Simulation summary

r²SCAN on r²SCAN+rVV10 geometries gives a surface Zn atom (bonded to 4 O; 1.2 Å below the adsorbate-free surface's top heavy atom) beside intact adsorbed pyridine on ZnO(0001) (wurtzite, hydroxylated, 5.6 bridging OH/nm²) (θ = 0.92 nm⁻²) (remark: the slab has an unscreened polarization field; a bond of the surface opens) an atoms-in-molecules (AIM) charge on Zn in the ground state of 1.31 e and a final-state partial charge on Zn from Bader analysis, including the charge of the core hole of 1.88 e.